## the gas-phase reaction Mo(NMe2)5 → MoH(NMe2)4 + MeN=CH2
transition-state theory on PBE0-D3(BJ) results
remark: not checked against measurements
log10 of the high-pressure-limit rate constant in s⁻¹ at 200 °C: -2.0
log10 of the high-pressure-limit rate constant in s⁻¹ at 300 °C: 0.7
log10 of the high-pressure-limit rate constant in s⁻¹ at 400 °C: 2.6

## gas-phase reaction BiH2(OMe) → BiH3 + HCHO
transition-state theory on ωB97M(2)//PBE0-D3(BJ) results
remark: not checked against measurements
log10 of the high-pressure-limit rate constant in s⁻¹ at 200 °C: -11.2
log10 of the high-pressure-limit rate constant in s⁻¹ at 300 °C: -6.9
log10 of the high-pressure-limit rate constant in s⁻¹ at 400 °C: -3.9

## gas-phase reaction Bi(NEtMe)3 → Bi(NHMe)(NEtMe)2 + C2H4
transition-state theory on ωB97M-V//PBE0-D3(BJ) results
remark: not checked against measurements
log10 of the high-pressure-limit rate constant in s⁻¹ at 200 °C: -15.5
log10 of the high-pressure-limit rate constant in s⁻¹ at 300 °C: -10.5
log10 of the high-pressure-limit rate constant in s⁻¹ at 400 °C: -7.0

## the gas-phase reaction Ca(OEt)2 → CaH(OEt) + MeCHO
transition-state theory on ωB97M-V//PBE0-D3(BJ) results
remark: not checked against measurements; the saddle lies below the separated products
log10 of the high-pressure-limit rate constant in s⁻¹ at 200 °C: -5.2
log10 of the high-pressure-limit rate constant in s⁻¹ at 300 °C: -0.9
log10 of the high-pressure-limit rate constant in s⁻¹ at 400 °C: 2.1

## gas-phase reaction Zr(NMe2)3(NEtMe) → Zr(NHMe)(NMe2)3 + C2H4
transition-state theory on r²SCAN-D4//PBE0-D3(BJ) results
remark: not checked against measurements
log10 of the high-pressure-limit rate constant in s⁻¹ at 200 °C: -16.1
log10 of the high-pressure-limit rate constant in s⁻¹ at 300 °C: -10.9
log10 of the high-pressure-limit rate constant in s⁻¹ at 400 °C: -7.3

## gas-phase reaction BiH2(OiPr) → BiH3 + Me2CO
transition-state theory on CCSD(T)//PBE0-D3(BJ) results
remark: not checked against measurements
log10 of the high-pressure-limit rate constant in s⁻¹ at 200 °C: -9.1
log10 of the high-pressure-limit rate constant in s⁻¹ at 300 °C: -5.2
log10 of the high-pressure-limit rate constant in s⁻¹ at 400 °C: -2.4

## gas-phase reaction Ti(NMe2)3(OEt) → Ti(NMe2)3(OH) + C2H4
transition-state theory on ωB97M-V//PBE0-D3(BJ) results
remark: not checked against measurements
log10 of the high-pressure-limit rate constant in s⁻¹ at 200 °C: -17.0
log10 of the high-pressure-limit rate constant in s⁻¹ at 300 °C: -11.7
log10 of the high-pressure-limit rate constant in s⁻¹ at 400 °C: -7.9

## the gas-phase reaction AlH2(NHMe) → AlH3 + HN=CH2
transition-state theory on ωB97M(2)//PBE0-D3(BJ) results
remark: not checked against measurements; the saddle lies below the separated products
log10 of the high-pressure-limit rate constant in s⁻¹ at 200 °C: -5.7
log10 of the high-pressure-limit rate constant in s⁻¹ at 300 °C: -2.4
log10 of the high-pressure-limit rate constant in s⁻¹ at 400 °C: -0.1

## gas-phase reaction GeH3(NMe2) → GeH2 + HNMe2
transition-state theory on PBE0-D3(BJ) results
remark: not checked against measurements
log10 of the high-pressure-limit rate constant in s⁻¹ at 200 °C: -9.6
log10 of the high-pressure-limit rate constant in s⁻¹ at 300 °C: -5.6
log10 of the high-pressure-limit rate constant in s⁻¹ at 400 °C: -2.8

## gas-phase reaction Ga(iBu)3 → GaH(iBu)2 + Me2C=CH2
transition-state theory on PBE0-D3(BJ) results
remark: not checked against measurements
log10 of the high-pressure-limit rate constant in s⁻¹ at 200 °C: -0.8
log10 of the high-pressure-limit rate constant in s⁻¹ at 300 °C: 1.7
log10 of the high-pressure-limit rate constant in s⁻¹ at 400 °C: 3.5

## gas-phase reaction ZnCl(NiPr2) → ZnHCl + iPrN=CMe2
transition-state theory on PBE0-D3(BJ) results
remark: not checked against measurements
log10 of the high-pressure-limit rate constant in s⁻¹ at 200 °C: -5.6
log10 of the high-pressure-limit rate constant in s⁻¹ at 300 °C: -2.4
log10 of the high-pressure-limit rate constant in s⁻¹ at 400 °C: 0.0

## gas-phase reaction Sn(OtBu)2 → Sn(OH)(OtBu) + Me2C=CH2
transition-state theory on CCSD(T)//PBE0-D3(BJ) results
remark: not checked against measurements
log10 of the high-pressure-limit rate constant in s⁻¹ at 200 °C: -13.8
log10 of the high-pressure-limit rate constant in s⁻¹ at 300 °C: -9.0
log10 of the high-pressure-limit rate constant in s⁻¹ at 400 °C: -5.6

## the gas-phase reaction GeMe3(NMe2) → GeHMe3 + MeN=CH2
transition-state theory on ωB97M-V//PBE0-D3(BJ) results
remark: not checked against measurements
log10 of the high-pressure-limit rate constant in s⁻¹ at 200 °C: -24.1
log10 of the high-pressure-limit rate constant in s⁻¹ at 300 °C: -17.5
log10 of the high-pressure-limit rate constant in s⁻¹ at 400 °C: -12.9

## the gas-phase reaction SiF3(NHEt) → SiHF3 + HN=CHMe
transition-state theory on ωB97M-V//PBE0-D3(BJ) results
remark: not checked against measurements
log10 of the high-pressure-limit rate constant in s⁻¹ at 200 °C: -20.9
log10 of the high-pressure-limit rate constant in s⁻¹ at 300 °C: -15.0
log10 of the high-pressure-limit rate constant in s⁻¹ at 400 °C: -10.8

## the gas-phase reaction GeH3(NiPr2) → GeH4 + iPrN=CMe2
transition-state theory on PBE0-D3(BJ) results
remark: not checked against measurements
log10 of the high-pressure-limit rate constant in s⁻¹ at 200 °C: -19.1
log10 of the high-pressure-limit rate constant in s⁻¹ at 300 °C: -13.4
log10 of the high-pressure-limit rate constant in s⁻¹ at 400 °C: -9.4

## gas-phase reaction TaF4(NEtMe) → TaF4(NHMe) + C2H4
transition-state theory on CCSD(T)//PBE0-D3(BJ) results
remark: not checked against measurements
log10 of the high-pressure-limit rate constant in s⁻¹ at 200 °C: -19.0
log10 of the high-pressure-limit rate constant in s⁻¹ at 300 °C: -13.3
log10 of the high-pressure-limit rate constant in s⁻¹ at 400 °C: -9.2